Q: What does r2SCAN give for tetragonal SnZrO3 (P4mm)?
A: The hole effective mass mh* harmonically averaged over directions is 0.546 mₑ.

Q: What does PBEsol give for alpha-Bi2O3 (P2_1/c) (ε_biax = -1.5% in the (010) plane)?
A: The hole effective mass mh* harmonically averaged over directions is 1.236 mₑ, the E(ε) − E(0) is 3.613 meV/atom and the average in-plane stress (tensile positive) is -2.228 GPa.

Q: What does r2SCAN+rVV10 give for hexagonal B2NP (P-6m2) (at 6 gigapascals)?
A: The hole effective mass mh* harmonically averaged over directions is 0.104 mₑ.

Task: estimate the PBEsol+U result for tetragonal Mg2HfTiO6 (P4/mmm) (remark: doubtful).
Answer: hole effective mass mh* harmonically averaged over directions 1.587 mₑ